- amorphous WO3 with 4.1 OH per nm² (a model of tungsten's native oxide), reaction C6H11O* + H2O → C6H12O + OH* at a full inhibitor layer of 3-hexyne (bound by hexyne + H* → C6H11*; 2.7 per nm²), 1.46 nm² cell: rev-vdW-DF2//r2SCAN+rVV10 (remark: r2SCAN+rVV10 missed its lab check on layers' densities and losses; one patch of a glass that a learned potential made) activation barrier (from the adsorbed state) 1.52 eV, transition-state energy (relative to the separated reactants) 1.12 eV, reaction energy (from the separated reactants to the adsorbed products) 0.08 eV, reaction energy (from the separated reactants to the separated products) 0.40 eV, desorption energy of the gaseous product 0.32 eV
- bare cubic TaN(100), distorted, reaction Ru(EtCp)(NC4H4) → Ru(NC4H4)* + EtCp* (Ru(EtCp)(NC4H4) = (ethylcyclopentadienyl)(pyrrolyl)ruthenium), 1.54 nm² cell: r2SCAN+rVV10 (remark: this method missed its lab check on barriers; a higher saddle may lie on the way; a structure isn't fully relaxed; crowded by its periodic images; its electronic state is in doubt; the adsorbed molecule has a nearly broken bond; the ideal slab's distortion is peculiar to this cell) activation barrier (from the adsorbed state) 1.39 eV
- disordered RuO2 layer on Ru(0001), with 3.8 OH per nm² (a model of ruthenium's native oxide), reaction O-H* + Ru(EtCp)2 → O-Ru(EtCp)* + EtCpH (Ru(EtCp)2 = bis(ethylcyclopentadienyl)ruthenium) at a full inhibitor layer of acetic acid (bound by AcOH + OH* → C2H3O2* + H2O; 3.8 per nm²), less one molecule per cell,, 1.57 nm² cell, gas at 10 Pa: transition-state theory on r2SCAN+rVV10 (remark: not checked against measurements; one patch of a glass that a learned potential made; the reference layer relaxed to a lower form; with estimated vibrations) log10 of the net rate per site in s⁻¹, ignoring competing reactions (150 °C) -14.9, log10 of the net rate per site in s⁻¹, ignoring competing reactions (250 °C) -12.4, log10 of the net rate per site in s⁻¹, ignoring competing reactions (350 °C) -10.6
- Cu2O(100) bearing 5.6 bridging OH per nm², as a model of copper's native oxide, with the product of MoOCl4 reacting at O-H* to give O-MoOCl3* and HCl, H2 adsorbed, 1.43 nm² cell, gas at 10 Pa: transition-state theory on optB88-vdW//r2SCAN+rVV10 (remark: not checked against measurements; the precursor's own reaction is doubtful) log10 of the equilibrium fractional coverage by the intact molecule, ignoring reactions (250 °C) -6.8
- amorphous HfO2 surface with an OH density of 6.7 nm⁻², reaction SiH3(nBu) → SiH2(nBu)* + H* (with one of the surface's OH pulled off it and onto the Si in the product's settled form, so that the unit has no bond to the surface; SiH3(nBu) = butylsilane), 1.19 nm² cell: ωB97M-V//r2SCAN+rVV10 (remark: not checked against measurements; a product has no bond to the surface, and might desorb; one patch of a glass that a learned potential made) reaction energy (from the separated reactants to the adsorbed products, with the surface annealed) -0.21 eV
- bare Pt(111), MoCl5 adsorbed on a full inhibitor layer of butanethiol (bound by BuSH → C4H9S* + ½ H2; 5.4 per nm²), less one molecule per cell,, 1.67 nm² cell: r2SCAN+rVV10 (remark: not checked against measurements; the inhibitors move aside, over an unknown barrier) molecular adsorption energy (negative if bound) -1.73 eV
- W(110) (clean surface), reaction Hf(NMe2)4 → C8H23HfN4* + H* (by C-H scission; Hf(NMe2)4 = tetrakis(dimethylamido)hafnium) at a full inhibitor layer of (dimethylamino)dimethyl(octyl)silane (bound by SiMe2(nOct)(NMe2) → SiC11H26N* + CH3*; 1.3 per nm²), less one molecule per cell,, 1.48 nm² cell: r2SCAN+rVV10 reacting C-H distance at the transition state 1.54 Å, reacting H-W distance at the transition state 2.16 Å, reacting C-W distance at the transition state 2.52 Å
- Co(0001), with a full layer of H in fcc hollows, MoO2Cl2 adsorbed, 0.84 nm² cell, gas at 10 Pa: transition-state theory on rev-vdW-DF2//r2SCAN+rVV10 (remark: not checked against measurements; another reaction may be faster) log10 of the equilibrium fractional coverage by the intact molecule, ignoring reactions (250 °C) -9.4
- amorphous Si3N4 with 4.3 NH2 and 4.3 NH per nm², carrying the product of CoCp(CO)2 → Co(C5H5)(CO)* + CO, reaction Co(C5H5)(CO)* + H2 → CoH(C5H5)(CO)* + H* (with that H on an atom that held the fragment), 1.16 nm² cell: optB88-vdW//r2SCAN+rVV10 (remark: not checked against measurements; its edge-sharing tetrahedra may be unusually reactive; one patch of a glass that a learned potential made; other bonds change too; the path runs on past a lower product; the precursor's own reaction is doubtful; the slab has a lower form) reaction energy (from the separated reactants to the adsorbed products) 0.21 eV
- bare TiSi2 (C54) (001), tris(acetylacetonato)ruthenium adsorbed, 1.57 nm² cell, gas at 10 Pa: transition-state theory on optB88-vdW//r2SCAN+rVV10 (remark: not checked against measurements; crowded by its periodic images; the adsorbed molecule has a nearly broken bond; the slab has a lower form) log10 of the equilibrium fractional coverage by the intact molecule, ignoring reactions (250 °C) 0.0
- Mo(110) (clean surface), reaction MoO2Cl2 → MoOCl2* + O* at a full inhibitor layer of butanethiol (bound by BuSH → C4H9S* + ½ H2; 5.9 per nm²), less one molecule per cell,, 1.54 nm² cell, gas at 10 Pa: transition-state theory on rev-vdW-DF2//r2SCAN+rVV10 (remark: not checked against measurements; from a constrained structure, not a true saddle; its electronic state is in doubt; the top may be a constrained point on the way into the layer; with estimated vibrations) log10 of the reverse rate constant in s⁻¹ (400 °C) -9.7, log10 of the reaction probability per collision (400 °C) -1.4
- bare Ru(0001), reaction HfCp2Me2 → C12H15Hf* + H* (by C-H scission; HfCp2Me2 = bis(cyclopentadienyl)dimethylhafnium) at a full inhibitor layer of butanethiol (bound by BuSH → C4H9S* + ½ H2; 5.7 per nm²), 1.57 nm² cell, gas at 10 Pa: transition-state theory on r2SCAN+rVV10 (remark: not checked against measurements; from a constrained structure, not a true saddle; the final products' energy is unknown; the inhibitors move aside, over an unknown barrier; with estimated vibrations) log10 of the net rate per site in s⁻¹, ignoring competing reactions (150 °C) -59.3, log10 of the net rate per site in s⁻¹, ignoring competing reactions (250 °C) -48.6, log10 of the net rate per site in s⁻¹, ignoring competing reactions (350 °C) -41.3
- clean (100)-oriented TiN surface, reaction Mo(cht)(CO)3 → C10H7MoO3* + H* (by C-H scission, on the surface's metal atoms; Mo(cht)(CO)3 = tricarbonyl(cycloheptatriene)molybdenum) at a full inhibitor layer of pyridine (bound by pyridine → C5H4N* + ½ H2; 4.5 per nm²), 1.78 nm² cell, gas at 10 Pa: transition-state theory on r2SCAN+rVV10 (remark: not checked against measurements; a higher saddle may lie on the way; with estimated vibrations) log10 of the reaction probability per collision (250 °C) -31.0
- a-MoO3 surface (4.1 OH nm⁻²) representing the native oxide of molybdenum, reaction Ru(tmm)(CO)3 → Ru(tmm)(CO)2* + CO (Ru(tmm)(CO)3 = tricarbonyl(trimethylenemethane)ruthenium) at a full inhibitor layer of (dimethylamino)trimethylsilane (bound by SiMe3(NMe2) + H* → SiC3H9* + C2H7N; 2.7 per nm²), 1.46 nm² cell: r2SCAN+rVV10 (remark: not checked against measurements; one patch of a glass that a learned potential made) shift of the transition-state energy by the inhibitor (inhibited less uninhibited surface, each at its best site) 0.74 eV
- Cu(111) (clean surface), reaction Ir(MeCp)(chd) → C12H14Ir* + H* (by C-H scission; Ir(MeCp)(chd) = (1,3-cyclohexadiene)(methylcyclopentadienyl)iridium) at a full inhibitor layer of aniline (bound by aniline → C6H6N* + ½ H2; 5.4 per nm²), 1.48 nm² cell, gas at 10 Pa: transition-state theory on optB88-vdW//r2SCAN+rVV10 (remark: not checked against measurements; a surface atom is drawn up, over an unknown barrier; from a constrained structure, not a true saddle; with estimated vibrations) Arrhenius activation energy of the reaction from the adsorbed state (250 °C) 2.62 eV, log10 of the rate constant of the reaction from the adsorbed state in s⁻¹ (250 °C) -11.7, log10 of the reaction probability per collision (250 °C) -24.8
- 2×1-reconstructed Si(100) with both atoms of each dimer terminated by one Cl apiece, Si3H8 adsorbed, 1.18 nm² cell: transition-state theory on ωB97M-V//r2SCAN+rVV10 (remark: not checked against measurements) log10 of the rate constant of molecular desorption in s⁻¹ (150 °C) 12.9